Calculated properties

The (100) face of HgIn<sub>2</sub> [I4/mmm] (6.8 Å film) was studied in PBE, where its mean density of states in a window of roughly ±0.2 eV centred on E<sub>F</sub> equals 0.495 states/eV per atom.